crystal; space group; theory; result
Cs3Mn2Br2Cl5; I4/mmm; r2SCAN+U+rVV10; "mean Bader basin volume (Cs) 36.1 Å³; mean Bader basin volume (Mn) 11.6 Å³; mean Bader basin volume (Br) 41.7 Å³; mean Bader basin volume (Cl) 28.7 Å³"
Li2SrHfF8; I-4; r²SCAN; "mean Bader basin volume (Li) 3.2 Å³; mean Bader basin volume (Sr) 15.6 Å³; mean Bader basin volume (Hf) 9.2 Å³; mean Bader basin volume (F) 14.2 Å³"
AuAl7; Fm-3m; r²SCAN; "mean Bader basin volume (Au) 27.6 Å³; mean Bader basin volume (Al) 14.2 Å³"
Au7In2Ga2; C2/m; r²SCAN; "mean Bader basin volume (Au) 22.2 Å³; mean Bader basin volume (In) 17.8 Å³; mean Bader basin volume (Ga) 14.3 Å³"
C14H9BrN2; P21; r2SCAN+rVV10; "mean Bader basin volume (C) 10.2 Å³; mean Bader basin volume (H) 6.5 Å³; mean Bader basin volume (N) 15.4 Å³; mean Bader basin volume (Br) 34.1 Å³"
η-W6Fe6C; -; r²SCAN; "mean Bader basin volume (W) 15.3 Å³; mean Bader basin volume (Fe) 10.9 Å³; mean Bader basin volume (C) 9.6 Å³"
Ni14ZnGa; Amm2; r²SCAN; "mean Bader basin volume (Ni) 10.8 Å³; mean Bader basin volume (Zn) 10.4 Å³; mean Bader basin volume (Ga) 11.1 Å³"
DyRh2Ge2; I4/mmm; r²SCAN; "mean Bader basin volume (Dy) 16.6 Å³; mean Bader basin volume (Rh) 18.4 Å³; mean Bader basin volume (Ge) 16.6 Å³"
Ba2Rh3AgBi4; P-4m2; r2SCAN+rVV10; "mean Bader basin volume (Ba) 26.5 Å³; mean Bader basin volume (Rh) 23.4 Å³; mean Bader basin volume (Ag) 21.8 Å³; mean Bader basin volume (Bi) 27.5 Å³"
Sc2Cr3Si4; P4_12_12; r²SCAN; "mean Bader basin volume (Sc) 10.5 Å³; mean Bader basin volume (Cr) 11.8 Å³; mean Bader basin volume (Si) 18.5 Å³"
RaSe3; P-42_1m; r2SCAN+rVV10; "mean Bader basin volume (Ra) 29.9 Å³; mean Bader basin volume (Se) 29.9 Å³"
Ba8Fe3N8; C2/m; r²SCAN; "mean Bader basin volume (Ba) 27.4 Å³; mean Bader basin volume (Fe) 19.4 Å³; mean Bader basin volume (N) 18.0 Å³"
Rb2LiIrH6; P-3m1; r²SCAN; "mean Bader basin volume (Rb) 29.7 Å³; mean Bader basin volume (Li) 3.5 Å³; mean Bader basin volume (Ir) 20.6 Å³; mean Bader basin volume (H) 11.4 Å³"
RbLiPu2S4; Cmcm; r²SCAN; "mean Bader basin volume (Rb) 27.4 Å³; mean Bader basin volume (Li) 3.4 Å³; mean Bader basin volume (Pu) 21.1 Å³; mean Bader basin volume (S) 32.5 Å³"
SrLaSi3; Cmcm; r²SCAN; "mean Bader basin volume (Sr) 20.8 Å³; mean Bader basin volume (La) 23.4 Å³; mean Bader basin volume (Si) 25.0 Å³"
Hf4IrSi; P4/mcc; r²SCAN; "mean Bader basin volume (Hf) 17.4 Å³; mean Bader basin volume (Ir) 23.9 Å³; mean Bader basin volume (Si) 21.8 Å³"
Ag2HfF6; P2_1/c; r²SCAN; "mean Bader basin volume (Ag) 20.4 Å³; mean Bader basin volume (Hf) 9.7 Å³; mean Bader basin volume (F) 15.4 Å³"
RhIr3ZnB3; Pmmm; r²SCAN; "mean Bader basin volume (Rh) 14.6 Å³; mean Bader basin volume (Ir) 15.6 Å³; mean Bader basin volume (Zn) 11.2 Å³; mean Bader basin volume (B) 6.2 Å³"
Mg6AlO8; Fm-3m; r²SCAN; "mean Bader basin volume (Mg) 4.5 Å³; mean Bader basin volume (Al) 3.1 Å³; mean Bader basin volume (O) 14.5 Å³"
ZnRu2(NH3)6Br7; P2_1/m; r2SCAN+rVV10; "mean Bader basin volume (Zn) 13.6 Å³; mean Bader basin volume (Ru) 14.0 Å³; mean Bader basin volume (N) 14.2 Å³; mean Bader basin volume (H) 3.7 Å³; mean Bader basin volume (Br) 36.8 Å³"
CsAgPtF6; P312; r²SCAN; "mean Bader basin volume (Cs) 37.9 Å³; mean Bader basin volume (Ag) 21.9 Å³; mean Bader basin volume (Pt) 12.4 Å³; mean Bader basin volume (F) 16.1 Å³"
AgScW2O8; P1; r²SCAN; "mean Bader basin volume (Ag) 17.9 Å³; mean Bader basin volume (Sc) 9.2 Å³; mean Bader basin volume (W) 9.2 Å³; mean Bader basin volume (O) 13.4 Å³"
Ti2NbC; R-3m; r²SCAN; "mean Bader basin volume (Ti) 10.2 Å³; mean Bader basin volume (Nb) 24.5 Å³; mean Bader basin volume (C) 12.6 Å³"
Ti2PdPt5; Pbam; r²SCAN; "mean Bader basin volume (Ti) 8.9 Å³; mean Bader basin volume (Pd) 15.1 Å³; mean Bader basin volume (Pt) 17.4 Å³"